Within RPBE//r2SCAN+rVV10, the reaction Sn(hfac)* + F* + Hhfac(g) → Sn(hfac)2* + HF(g) at a top Sn atom (originally bonded to 5 O and 1 F) on fluorine-terminated rutile SnO₂(110) at 9.3 F nm⁻² (1.29 nm² cell) (remark: not checked against measurements; a state may be metastable; crowded by its periodic images; sensitive to the slab's thickness) is found to have a reaction energy of the ligand's uptake of 1.44 eV.
The reaction Al(SCH3)* + F* + CH3SH(g) → Al(SCH3)2* + HF(g) at the added Al atom (originally bonded to 5 F) on α-AlF3(01-12) with one added AlF3 unit (1.92 nm² cell) was studied in HSE06-D3(BJ)//r2SCAN+rVV10 (remark: not checked against measurements), where its reaction energy of the ligand's uptake equals 0.33 eV.